Simulation summary

PET-MAD-S 1.6 (machine-learned potential) run on VSr2LuO6 (P4/mmm) finished: mean atomic volume = 13.1 Å³ per atom
GLLB-SC run on Ta2O5 (Cmmm), +2% biaxial (100) strain at constant perpendicular cell length (remark: doubtful) finished: electron effective mass m* = 0.59 mₑ
DFT (PBE) run on Hf2CSi (R-3m), pressurized to 8 GPa finished: volumetric change = -4.445 %
MACE-MPA-0 (machine-learned potential) run on Mg3B2O6 (Pnnm) finished: formation energy from the elements = -2.80 eV/atom
r2SCAN meta-GGA run on ordered Sn0.5Si0.5O2 (P2), +1.6% biaxial (100) strain at constant perpendicular cell length finished: calculated E_g = 2.77 eV
PET-OMat-S (machine-learned potential) run on L12 Co3Ti (Pm-3m) (remark: without LO-TO splitting) finished: highest-frequency Γ mode without LO–TO splitting = 289 1/cm
PET-OMAD-S (machine-learned potential) run on ordered Cs0.5K0.5Br0.5I0.5 (P4mm) finished: formation energy from the elements = -1.72 eV/atom
PET-OMat-S (machine-learned potential) run on MoVC2 (R-3m) finished: modulus of rigidity (Hill average) = 183.6 GPa, modulus of elasticity (Hill average) = 454.3 GPa, C11 = 521.5 GPa, C12 = 152.6 GPa, C13 = 185.2 GPa, C33 = 502.6 GPa
DFT (PBEsol) run on CrMnTe2 (P-3m1), on the lattice of CrFeTe2 (remark: doubtful) finished: net magnetic moment μ = 1.39 Bohr magnetons per atom
SCAN run on TiW3 (C2/m) finished: density of electronic states g(E) within roughly 0.2 eV on either side of the Fermi level = 0.680 states/eV per atom
DFT (PBEsol) run on Hf2ZrTiN4 (Cmmm), at 8 GPa finished: distance from N to its farthest first-shell neighbor = 2.257 Å, volumetric change = -2.635 %
DFT (PBEsol) run on Cd3Pb2S4Se (Imm2) finished: distance from Pb to its farthest first-shell neighbor = 2.907 Å
DFT (PBEsol) run on GeSiN2O (Cc), Cc site ordering, fraction of unlike pairs = 43% finished: mean atomic volume = 12.9 Å³ per atom
WC run on ordered In0.5Ga0.5 (R-3m) (remark: doubtful: it includes the strain energy of another functional's geometry) finished: relative energy vs. the C2/m polymorph = -1.14 meV per atom
r2SCAN meta-GGA run on AgMgAuSn (F-43m) finished: density of electronic states g(E) within roughly 0.2 eV on either side of the Fermi level = 0.282 states/eV per atom, mean carrier speed at the Fermi energy = 9.101 10⁵ m/s
GLLB-SC run on H4ScNF4 (I4/mcm) (remark: doubtful) finished: hole effective mass (harmonic mean over directions) = 2.001 mₑ